Br-transfer step from adsorbed AlH₃Br to the Mo(110) surface, AlH₃Br* → AlH₃* + Br* | harmonic transition-state theory on RPBE//rev-vdW-DF2 (remark: a bond is so stretched that an adsorbate may be little more than its pieces; no saddle, as the path falls straight to the products; further bonds break past the saddle) | log10 of the forward rate coefficient in s⁻¹ at 200 °C 11.8 | log10 of the forward rate coefficient in s⁻¹ at 300 °C 12.0 | log10 of the forward rate coefficient in s⁻¹ at 400 °C 12.1